Compound	Space group	Functional	Result
TiRhGa	P63/mmc	DFT-r2SCAN	Ti 3d partial density of states at the Fermi level per eV per Ti atom 0.55; Rh 4d partial density of states at the Fermi level per eV per Rh atom 0.29; Ga 4s partial density of states at the Fermi level per eV per Ga atom 0.010; Ga 4p partial density of states at the Fermi level per eV per Ga atom 0.14
MgRhIn4	Pmma	DFT-r2SCAN	Rh 4d partial density of states at the Fermi level per eV per Rh atom 0.33; In 5s partial density of states at the Fermi level per eV per In atom 0.055; In 5p partial density of states at the Fermi level per eV per In atom 0.24